Calculated properties

With RPBE//r2SCAN+rVV10, we obtain for the reaction PCl3(g) → PCl2* + Cl* (dissociative adsorption) at two neighbouring rebonded atoms at a step's foot (bare Si and bare Si) on 2×1-reconstructed Si(001) with rebonded SB steps, otherwise H-terminated (4.73 nm² cell) (remark: not checked against measurements) a reactant adsorption energy (negative if bound) of -0.50 eV and a product energy referenced to the separated reactants of -2.50 eV.
With RPBE//r2SCAN+rVV10, we obtain for the reaction GeCl4(g) → GeCl3* + Cl* (dissociative adsorption; GeCl3 goes to the Ge atom and Cl to the Si atom) at the two atoms of one dimer (bare Si and bare Ge) on otherwise H-covered Si(001)-2×1 (2.36 nm² cell) (remark: not checked against measurements) a reactant adsorption energy (negative if bound) of 0.20 eV and a product energy referenced to the separated reactants of -1.89 eV.